First-principles data

Crystal	Case	Method	Remark	Result
CH₃CO* + O* -> CH₂CO* + OH* on W (110)	-	harmonic transition-state theory on r2SCAN+rVV10//rev-vdW-DF2	the same calculation in rev-vdW-DF2 missed its lab check on barriers	common logarithm of the rate constant of the forward reaction in s⁻¹ per site, at 200 °C and unit coverages -2.8; common logarithm of the rate constant of the forward reaction in s⁻¹ per site, at 300 °C and unit coverages -0.2; common logarithm of the rate constant of the forward reaction in s⁻¹ per site, at 400 °C and unit coverages 1.7; log10 kb (s⁻¹ per site, unit coverages) at 300 °C 9.6
the Ru adatom on Al/Ru-terminated Os2Al3-type Ru2Al3(110)	ideal cut	PBEsol + transition-state theory with r2SCAN vibrations	the same calculation in r2SCAN missed its lab check on pure metals' adatoms; its lowest form is Ru on Al's site plus Al adatom; this ideal face wouldn't be stable in equilibrium; uses lower magnetic states in which it wasn't relaxed	lg D_defect (D in cm²/s, 300 °C, along [1̄10]) -15.2; log10 of the surface mass-transport diffusivity δD (cm³/s) at 100 °C along [1̄10], stoichiometric crystal -48.3; log10 of the surface mass-transport diffusivity δD (cm³/s) at 300 °C along [1̄10], stoichiometric crystal -35.1; log10 of the surface mass-transport diffusivity δD (cm³/s) at 400 °C along [1̄10], stoichiometric crystal -31.4
the gas-phase dissociation InH2(OMe) → InH(OMe) + H	-	CCSD(T)//ωB97X-D3(BJ)	not checked against measurements	energy required to break the bond at T = 0 K 2.96 eV
Rh(CH₃)(CO)₂* → Rh(CO)₂* + CH₃* on Rh(111)	-	RPBE//rev-vdW-DF2	this method puts whole depositions too far uphill	energy of reaction with all species adsorbed separately 0.12 eV
reaction of HF with the Si native oxide cluster model Si(OSiH₃)(SiH₃)₂-H in water, breaking the Si–H bond	3 further explicit waters, etchant at 1 mol/L, associative path	DLPNO-CCSD(T)/CBS//B3LYP-D4 plus ωB97M-V/SMD solvation	this method missed its lab check	overall free-energy barrier ΔG‡ (25 °C, largest climb from the reactants or any earlier minimum) 84.8 kJ/mol; log10 of the Eyring rate constant per bond (s⁻¹) at 25 °C and 1 M etchant -2.1
gaseous butanethiol (BuSH)	C atom (bonded to 3 H and C), isolated molecule	PBEsol ΔSCF on r2SCAN+rVV10 geometries	-	carbon 1s ionisation energy referred to the vacuum level and calibrated against one measured line 290.67 eV; C 1s binding energy shift relative to C bonded to 4 H in gas-phase CH₄ -0.17 eV
(101)-oriented SiO₂ in the alpha-cristobalite phase with 4.9 surface F atoms per nm²	etch step (*O)3SiF + HF(g) + H2O(g) → (*O)2SiF2 + *OH + H2O(g) (HF breaking the Si-O back bond, with H2O as the proton's relay), 1.63 nm² cell	HSE06-D3(BJ)//r2SCAN+rVV10 with a CCSD(T) cluster correction	r2SCAN+rVV10 missed its lab check on barriers; a lower path may exist	intrinsic activation barrier (referenced to the adsorbed reactants) 1.11 eV; ΔE‡ measured from the separated reactants 0.37 eV; ΔE‡_rev (adsorbed products → TS) 0.71 eV
free pair of neutral phosphorus and krypton atoms	lowest electronic state found, head-on collision, by centre-of-mass energy	scalar-relativistic Hartree-Fock	not checked against measurements	closest-approach distance at 1 eV 2.709 Å; closest-approach distance at 3 eV 2.251 Å; closest-approach distance at 10 eV 1.673 Å; closest-approach distance at 30 eV 1.358 Å; closest-approach distance at 100 eV 1.042 Å; closest-approach distance at 300 eV 0.753 Å
3-atom Cu cluster on bare bixbyite In2O3(111)	lowest form found, unreacted with the surface	r2SCAN+rVV10	this method missed its lab check; rests on an intact structure that is metastable against reacting with the surface	adatom detachment energy (one atom, final state an isolated adatom) 0.59 eV
Rh adatom on Pt(111)	unreacted with the surface	DFT (PBEsol)	the same calculation in r2SCAN+rVV10 missed its lab check	binding energy relative to the free atom (positive = bound) 4.80 eV
B1 MgO	B_O defect, charge +3, B relaxed off the site, like an interstitial beside a vacancy, no free-carrier scattering, 1e20 defects/cm³	PBEsol (partly with r2SCAN force constants) + T-matrix and Boltzmann transport	the same calculation in r2SCAN missed its lab check on dopants that give free carriers	LTC at room temperature with the defect modelled solely by its mass difference ΔM 53.8 W/(m K)
self-localized holes in the peroxide configuration (q = +2) in an amorphous In-Ga-O network with 2 In to every 1 Ga	on atoms within a few Å of an O site at the top of the valence band, originally bonded to Ga at 1.81 Å, In at 2.08 Å, In at 2.14 Å, Fermi level at the conduction band minimum, against the perfect film	DFT (r2SCAN)	a learned potential made the glass; not checked against measurements, and a related check on crystals missed; one site in one model	formation energy at charge +2 1.94 eV